DFT results

SevenNet-0 (machine-learned potential) run on Co5Ag3 (Imm2), (100) surface, 6.6 Å film finished: surface energy γ = 1.56 J/m2